| Compound | Symmetry | Case | Functional | Remark | Result |
|---|---|---|---|---|---|
| AgGa4Ir3La2 | P-4m2 | La_Ga⁰ defect (site 2 of 3), 30-atom cell, from the pure elements | HSE | doubtful: it includes the strain energy of another functional's geometry | formation energy 0.71 eV |
| SrPSe3 | P21/c | - | RS-DDH | - | theoretical largest energy gap near the Fermi level 3.576 eV; theoretical gap between the highest occupied and lowest unoccupied levels 3.576 eV |
| Al5NbRh4 | P4/mmm | (110) surface plane, 4.2 Å film | HSE | doubtful: it includes the strain energy of another functional's geometry | surface formation energy 2.07 J/m² |
| CuInTe2 | I-42d | Sb substituting for Cu, 1 in 8 | PBE0 | doubtful | net magnetic moment of the simulation cell (spin only) 0.000 μ_B |
| Hf2MoPd | Fm-3m | (110) surface plane, 6.9 Å film | r2SCAN+D3(BJ)+SOC | - | vacuum work function 4.31 eV |
| TiV2Nb2Cr2 | C2/m | - | HSE | - | electronic density of states near the Fermi level (within about 0.4 eV) 0.752 states/eV per atom; enthalpy of mixing ΔH_mix from the C2/m end members Ti3Nb2Cr2 and V3Nb2Cr2 -19.05 meV per atom |
| GaNi2Ti2 | P4/mbm | (101) surface plane, 9.6 Å film | GGA-PBEsol | - | vacuum work function 3.70 eV |
| Ca2InLaS4 | P2/m | - | r²SCAN | - | formation energy from the elements -1.97 eV/atom |
| ordered Fe2Ga0.5Al2.5 | P4/mmm | (110) surface plane, 6.2 Å film | r²SCAN | doubtful | vacuum work function 4.45 eV |
| CHfW | P31m | W_i⁰ defect, 27-atom cell, from the pure elements | r2SCAN+SOC | doubtful: it includes the strain energy of another functional's geometry | formation energy 7.07 eV |
| BrMo3S3 | R-3 | V_Br⁰ defect, 28-atom cell | r²SCAN | - | electronic density of states near the Fermi level (within about 0.4 eV) 0.564 states/eV per atom |
| thortveitite-type In2O7Si2 | - | W_In defect, 1 in 6 | HSE | - | theoretical largest energy gap near the Fermi level 3.389 eV; theoretical gap between the highest occupied and lowest unoccupied levels 1.258 eV; net magnetic moment of the simulation cell (spin only) 3 μ_B |
| AuCuInTi | F-43m | - | MACE-MPA-0 (machine-learned potential) | - | lowest zone-centre optic mode frequency (negative when imaginary) 91.57 cm-1 |
| Sc4InC2S | P-6m2 | Si substituting for In, 1 in 4 | r2SCAN+SOC | - | electronic density of states near the Fermi level (within about 0.4 eV) 0.263 states/eV per atom |
| Nb2Pt | - | thin (101)-oriented layer, about 12 Å thick, with Hf for the outermost Nb | HSE | - | electronic density of states near the Fermi level (within about 0.2 eV) 0.748 states/eV per atom |
| VRu3 | Pm-3m | - | PET-OMat-S (machine-learned potential) | - | polycrystalline longitudinal sound velocity 6.268 km/s; speed of sound (shear waves, polycrystal) 3.365 km/s; Debye characteristic temperature from elastic data 467.3 K |
| NbSi4Ti | C2/m | (100) surface plane, 6.8 Å film | HSE | - | vacuum work function 4.28 eV |
| cotunnite HfO2 | Pnma | Ti_Hf defect, 1 in 16 | AM05 | doubtful: it includes the strain energy of another functional's geometry | substitution energy E_sub 1.88 eV |
| Al2As3In | Cc | Ti_Al defect (site 1 of 2), 1 in 12 | r²SCAN | - | substitution energy E_sub 0.65 eV |
| CLu3Tl | Pm-3m | - | HSE12s | - | electronic density of states near the Fermi level (within about 0.4 eV) 0.109 states/eV per atom |
| MoFe2Pt3 | P4/mmm | (110) surface, 5.7 Å film | r²SCAN | - | vacuum work function 4.94 eV |
| AgCu2BiF8 | I422 | Cr substituting for Cu, 1 in 4 | r²SCAN | doubtful: the moment doesn't fit the electron count, so bands are partly filled on this k-mesh | net magnetic moment of the simulation cell (spin only) 6.714 μ_B; maximum atom-resolved spin moment 3.162 μ_B |
| ordered Mg0.25Hg0.25Zn0.5Te0.25Se0.75 | Cm | - | GGA-PBEsol | - | effective mass of electrons 0.08 m_0 |
| CoFe3Ni3 | R3m | (11-20) surface plane, 3.7 Å film | GGA-PBEsol | - | mean nearest-neighbor separation 2.332 angstrom; film thickness measured between the outermost atomic centers 2.465 angstrom; minimum distance between any two atoms 2.187 angstrom |